Calculated properties

Hf2ON2 (P1) was studied in DFT-r2SCAN, where its 44 component of the elastic stiffness tensor in Voigt notation equals 111 GPa, its 55 component of the elastic stiffness tensor in Voigt notation equals 107 GPa, its 66 component of the elastic stiffness tensor in Voigt notation equals 106 GPa, its 14 component of the elastic stiffness tensor in Voigt notation equals 0.2 GPa, its 15 component of the elastic stiffness tensor in Voigt notation equals -0.1 GPa and its 16 component of the elastic stiffness tensor in Voigt notation equals 0.2 GPa.

Within r²SCAN+U, NiSn(SO4)2 (C2/m) is found to have a 46 component of the elastic stiffness tensor in Voigt notation of -6.8 GPa.

Sr2CoUO6 (P21/c) was studied in r²SCAN+U, where its 46 component of the elastic stiffness tensor in Voigt notation equals 2.3 GPa.

Within DFT-r2SCAN, Sr3Zn2Sn2 (Immm) is found to have a 11 component of the elastic stiffness tensor in Voigt notation of 98.8 GPa, a 12 component of the elastic stiffness tensor in Voigt notation of 12.8 GPa, a 13 component of the elastic stiffness tensor in Voigt notation of 19.0 GPa, a 22 component of the elastic stiffness tensor in Voigt notation of 68.3 GPa, a 23 component of the elastic stiffness tensor in Voigt notation of 22.2 GPa and a 33 component of the elastic stiffness tensor in Voigt notation of 70.6 GPa.

Within r²SCAN+rVV10, RbInS2 (I4/mcm) is found to have a 11 component of the elastic stiffness tensor in Voigt notation of 52.9 GPa, a 12 component of the elastic stiffness tensor in Voigt notation of 10.7 GPa, a 13 component of the elastic stiffness tensor in Voigt notation of 10.9 GPa, a 33 component of the elastic stiffness tensor in Voigt notation of 101 GPa, a 44 component of the elastic stiffness tensor in Voigt notation of 13.8 GPa and a 66 component of the elastic stiffness tensor in Voigt notation of 10.3 GPa.

Within DFT-r2SCAN, ScZrIr2Ga4 (Amm2) is found to have a 11 component of the elastic stiffness tensor in Voigt notation of 157 GPa, a 12 component of the elastic stiffness tensor in Voigt notation of 146 GPa, a 13 component of the elastic stiffness tensor in Voigt notation of 97.4 GPa, a 22 component of the elastic stiffness tensor in Voigt notation of 234 GPa, a 23 component of the elastic stiffness tensor in Voigt notation of 108 GPa and a 33 component of the elastic stiffness tensor in Voigt notation of 251 GPa.

Within DFT-r2SCAN, Ag3ZnIn2 (C2/c) is found to have a 46 component of the elastic stiffness tensor in Voigt notation of 0.3 GPa.

LiMnSb (P4/nmm) was studied in DFT-r2SCAN, where its 11 component of the elastic stiffness tensor in Voigt notation equals 78.6 GPa, its 12 component of the elastic stiffness tensor in Voigt notation equals 12.7 GPa, its 13 component of the elastic stiffness tensor in Voigt notation equals 23.6 GPa, its 33 component of the elastic stiffness tensor in Voigt notation equals 63.5 GPa, its 44 component of the elastic stiffness tensor in Voigt notation equals 27.8 GPa and its 66 component of the elastic stiffness tensor in Voigt notation equals 19.2 GPa.

Within DFT-r2SCAN, HgCrO4 (P21/c) is found to have a 46 component of the elastic stiffness tensor in Voigt notation of 2.1 GPa.

CaTi3O(PO4)3 (P2_1/m) was studied in r²SCAN+U, where its 46 component of the elastic stiffness tensor in Voigt notation equals 8.3 GPa.

Within DFT-r2SCAN, magnesium fluoride (Pbcn) is found to have a 44 component of the elastic stiffness tensor in Voigt notation of 52.5 GPa, a 55 component of the elastic stiffness tensor in Voigt notation of 63.2 GPa and a 66 component of the elastic stiffness tensor in Voigt notation of 72.3 GPa.

Within DFT-r2SCAN, Sr11Mg2Si10 (C2/m) is found to have a 44 component of the elastic stiffness tensor in Voigt notation of 36.2 GPa, a 55 component of the elastic stiffness tensor in Voigt notation of 35.5 GPa, a 66 component of the elastic stiffness tensor in Voigt notation of 37.5 GPa, a 15 component of the elastic stiffness tensor in Voigt notation of 7.9 GPa, a 25 component of the elastic stiffness tensor in Voigt notation of -1.6 GPa and a 35 component of the elastic stiffness tensor in Voigt notation of 1.7 GPa.